First-principles data

Within vdW-DF2, Co2Fe5Mn [#47] is found to have an electronic DOS in a window of about ±0.2 eV centered on the Fermi energy of 0.906 states/eV per atom, an electron spin polarization in an energy window around EF of 36.56 % and a largest local spin magnetic moment μ_spin of 2.553 μ_B. Within PBEsol, NaGaTe2 [R-3m] (on the lattice of NaScTe2) is found to have a mean Fermi velocity ⟨vF⟩ of 3.690 10⁵ m/s. O3SnSr [#74] (+1.2% [010] uniaxial strain) was studied in PBEsol (remark: doubtful), where its hole effective mass (harmonic mean over directions) equals 1.651 mₑ. Ag2VPO6 [C2/m] (+1% biaxial strain in the (100) plane) was studied in PBEsol, where its hole effective mass (harmonic mean over directions) equals 2.638 mₑ, its elastic strain energy equals 1.249 meV atom⁻¹ and its avg. in-plane stress (+ = tension) equals 1.918 GPa. Li3PSe4 [#31] (biaxially strained by -0.8% in the (010) plane) was studied in PBEsol, where its elastic strain energy equals 0.316 meV atom⁻¹ and its avg. in-plane stress (+ = tension) equals -0.277 GPa. Within HSE06+D3, C6F4I2 [#14] (biaxially strained by -2% in the (001) plane) is found to have a longest F–neighbour distance in the first coordination sphere of 1.337 Å. Ta5TiSi8 [Amm2] was studied in PBEsol+DMFT, where its maximum long-time d-shell magnetic moment in the paramagnetic phase equals 0.128 μ_B, its highest instantaneous on-site magnetic moment of the d electrons equals 1.618 μ_B and its mass enhancement factor equals 1.033. MoPt2Se6 [#12] was studied in r2SCAN+rVV10, where its net spin moment equals 0.22 μB per atom. Within BEEF-vdW, Sc3RhCo2 [I4/mmm] is found to have an electronic DOS in a window of about ±0.4 eV centered on the Fermi energy of 0.493 states/eV per atom, an electron spin polarization in an energy window around EF of 11.32 % and a largest local spin magnetic moment μ_spin of 0.640 μ_B. GaAl5As4Sb2 [P3m1] (+5.4% shear strain between [0001] and [1-100]) was studied in MS0 (remark: doubtful: the cell may not be fully relaxed), where its elastic strain energy equals 8.478 meV atom⁻¹ and its tangential stress equals 1.715 GPa. Within LAK, TiVO4 [I-4m2] (+0.75% biaxial strain in the (001) plane) is found to have a net spin moment of 0.17 μB per atom. Within PBEsol, N-Nb2O5 [#12] (ε_biax = +2% in the (001) plane, all other strains zero) is found to have an elastic strain energy of 14.65 meV atom⁻¹ and an avg. in-plane stress (+ = tension) of 7.952 GPa. Within PBEsol, CuHgInTe3 [Cm] is found to have a frequency of the lowest Γ-point optical mode (negative values denote imaginary frequencies) of 29.23 cm-1. Within mBEEF, TiNb2 [Cmcm] is found to have a calculated Eg of 0.00 eV. BaSrO2 [P-6m2] (-1% uniaxial strain along [11-20]) was studied in AM05, where its average volume per atom equals 18.4 Å³ per atom. CoTi2Cu2 [P-3m1] was studied in r2SCAN, where its electronic DOS in a window of about ±0.2 eV centered on the Fermi energy equals 0.904 states/eV per atom, its electron spin polarization in an energy window around EF equals -2.56 % and its largest local spin magnetic moment μ_spin equals 1.395 μ_B. As2GaIn3Sb2 [#38] was studied in r2SCAN, where its formation energy per atom equals -0.28 eV/atom. Ir2Ta3Ti3 [#155] (at the lattice parameters of Zr3Ti3Ir2) was studied in r2SCAN+rVV10, where its electronic DOS in a window of about ±0.2 eV centered on the Fermi energy equals 0.802 states/eV per atom. Within LAK, GeO4Sc2 [#227] (external pressure of 4 GPa) is found to have a calculated smallest valence-to-conduction band gap at the same k-point of 2.861 eV. Within HSE06, Pb3SSn2Te4 [#12] is found to have a calculated smallest valence-to-conduction band gap at the same k-point of 0.692 eV. BrH2I3Y2 [#164] (5% unlike-species pairs, P-3m1 ordering) was studied in rev-vdW-DF2, where its energy per atom referenced to the P3m1-ordered phase with 20% unlike pairs equals -0.143 meV atom⁻¹. Cd2HgS2Se [#44] was studied in PBE0@PBE, where its calculated Eg equals 1.82 eV. GdPd2Si2 [#139] (-3% [001] uniaxial strain) was studied in HSE06, where its electronic DOS in a window of about ±0.2 eV centered on the Fermi energy equals 0.330 states/eV per atom, its electron spin polarization in an energy window around EF equals -2.59 % and its largest local spin magnetic moment μ_spin equals 7.097 μ_B. C6Cs2KN6Ru [#225] was studied in SCAN+rVV10 (remark: doubtful: it includes the strain energy of another functional's geometry), where its formation energy per atom equals -0.17 eV/atom. Pt3Ta [#139] was studied in HSEsol, where its electronic DOS in a window of about ±0.2 eV centered on the Fermi energy equals 0.227 states/eV per atom. Within revTPSS, CaPdSn6 [P4/mmm] is found to have a reflectance at 589 nm of 69.70 %, an index of refraction at 589 nm of 2.809, an extinction coefficient at 589 nm of 4.752, an index of refraction at 193 nm of 0.499 and an extinction coefficient at 193 nm of 1.997. Within SCAN, AlKO6PbSn [#146] (remark: doubtful) is found to have a hole effective mass (harmonic mean over directions) of 3.554 mₑ. Within SCAN0, Ba6O8Sn [#225] (biaxially strained by -1.5% in the (001) plane) is found to have a calculated smallest valence-to-conduction band gap at the same k-point of 3.641 eV. Within LDA, ScSi2 [#225] is found to have an electronic DOS in a window of about ±0.2 eV centered on the Fermi energy of 0.488 states/eV per atom, a mean Fermi velocity ⟨vF⟩ of 7.601 10⁵ m/s and an energy per atom referenced to the Cmcm structure of 652.0 meV atom⁻¹. ordered Sn0.4375Ge0.4375Si0.125 [#156] (biaxially strained by -3% in the (10-10) plane) was studied in PBEsol, where its elastic strain energy equals 19.40 meV atom⁻¹ and its avg. in-plane stress (+ = tension) equals -3.654 GPa. Within PET-OMat-S (machine-learned potential), Ge5Ti4V2 [#72] is found to have an average volume per atom of 15.3 Å³ per atom. Al2As3In4Sb3 [#115] (biaxially strained by +1.2% in the (001) plane) was studied in M08-HX (remark: doubtful), where its extinction coefficient at 589 nm equals 0.000.